{"formula": "C1 Ta1", "sg": "P3m1", "case": "at 6 GPa", "xc": "rev-vdW-DF2", "average DOS within approximately ±0.4 eV of the Fermi level [states/eV per atom]": 0.397}
{"formula": "Al2 In1 N3", "sg": "P3m1", "case": "uniaxial strain ε = +2% along [11-20]", "xc": "PET-OMat-S (machine-learned potential)", "strain-induced change in total energy [meV atom⁻¹]": 3.527, "uniaxial stress σ (positive in tension) [GPa]": 4.466}
{"formula": "La4 O9 Y2", "sg": "C2/m", "case": "(001) biaxial strain, ε = +1%", "xc": "DFT (PBE)", "cell volume per atom [Å^3/atom]": 15.8}
{"formula": "Cd1 N2 Si1", "sg": "P-6m2", "case": "with the lattice vectors of ZnSiN2", "xc": "PBE+D3(BJ)", "average DOS within approximately ±0.2 eV of the Fermi level [states/eV per atom]": 0.351, "⟨vF⟩ [10⁵ m/s]": 5.562}
{"formula": "LaPdSb2", "sg": "P4/nmm", "xc": "MACE-MPA-0 (machine-learned potential)", "cell volume per atom [Å^3/atom]": 26.3}
{"formula": "Hf2ZrTiO8", "sg": "P-42m", "case": "+0.75% uniaxial strain along [100]", "xc": "DFT (PBEsol)", "strain-induced change in total energy [meV atom⁻¹]": 0.535, "uniaxial stress σ (positive in tension) [GPa]": 2.370}
{"formula": "Au1 Cl1", "case": "2D slab, with the lattice vectors of AuBr", "xc": "DFT (PBE)", "direction-averaged hole mass mh (harmonic mean) [m_0]": 0.579}
{"formula": "Si2 Ta1 V1", "sg": "Cmmm", "xc": "DFT (PBE)", "heat of formation [eV atom⁻¹]": -0.24}
{"formula": "ordered W0.5Mo0.5Si2", "sg": "P2", "case": "(100) biaxial strain, ε = +1.5%", "xc": "AM05", "calculated Eg [eV]": 0.00}
{"formula": "marcasite FeS2", "sg": "Pnnm", "case": "uniaxial strain ε = -0.8% along [001]", "xc": "GW (G₀W₀@PBE)", "remark": "doubtful: the k-points may have missed a band edge, or a crossing of bands", "calculated Eg [eV]": 0.79}
{"formula": "TaNb5C6", "sg": "P-6m2", "xc": "DFT (r2SCAN)", "heat of formation [eV atom⁻¹]": -0.27}
{"formula": "Ag1 Ru3", "sg": "Pm-3m", "xc": "PET-OMat-S (machine-learned potential)", "bulk modulus B [GPa]": 233}